Sn2Ag2La in I4/mmm, No. 139 / hybrid DFT (HSE06) / DOS within ~0.2 eV of EF 0.199 states/eV per atom